| formula | space group | functional | result |
|---|---|---|---|
| Bi3IrO7 | P-1 | DFT-r2SCAN | magnitude of m_s(Ir) with SOC 0.50 Bohr magnetons |
| double perovskite La2CoIrO6 | - | DFT-r2SCAN | magnitude of m_s(Ir) with SOC 0.26 Bohr magnetons; net spin magnetisation including spin-orbit coupling 3.10 μB per formula unit |